DFT results

* α-cristobalite SiO2(101) with 2.4 OSiMe3 and 2.4 OH per nm², O atom (bonded to C and Al) of intact adsorbed AlMe2(OiPr), coverage 0.61 per nm²: HSE06 ΔSCF on r2SCAN+rVV10 geometries (remark: its lab check passed, but had no case like this; one of several forms of this termination) O 1s core-electron binding energy (CEBE) from the adsorbate-free substrate's vacuum level on a scale anchored to one measured line 535.03 eV, O 1s chemical shift referenced to the substrate's own O 1s line -2.20 eV
* bare monoclinic HfO2(-111), O atom (in C2H3O2; bonded to C, and to Hf of the surface; one of 2 alike) of reacted acetic acid (split into C2H3O2 (on Hf) and H (on O)), coverage 0.76 per nm²: r2SCAN ΔSCF on r2SCAN+rVV10 geometries (remark: its lab check passed, but had no case like this; other products may be lower) O 1s core-electron binding energy (CEBE) from the adsorbate-free substrate's vacuum level on a scale anchored to one measured line 537.28 eV, O 1s chemical shift referenced to the substrate's own O 1s line 1.79 eV, O 1s core-level shift excluding final-state screening, relative to the same line of the substrate 0.66 eV, ΔBE_final(O 1s) vs. substrate peak 1.13 eV
* pristine (0001) facet of α-phase Al$_2$O$_3$, O atom (bonded to C, and to Al of the surface; accepting an H bond from O) of intact adsorbed hexafluoroacetylacetone (enol), coverage 0.73 per nm²: PBEsol ΔSCF on r2SCAN+rVV10 geometries (remark: its lab check passed, but had no case like this; at best metastable, as a reacted form is lower; a bond of the surface opens) O 1s core-electron binding energy (CEBE) from the adsorbate-free substrate's vacuum level on a scale anchored to one measured line 537.46 eV, O 1s chemical shift referenced to the substrate's own O 1s line 2.00 eV